Simulation summary

LAK on r²SCAN geometries run on InGaZnO4 quenched into the amorphous state at 3 K ps⁻¹, In atom (bonded to 6 O at 2.09 to 2.31 Å), non-defective cell, melt-quench realization 4 (remark: such values missed their lab check, which had only other elements; a learned potential made the glass) finished: quadrupole coupling C_Q of ¹¹⁵In = 125 MHz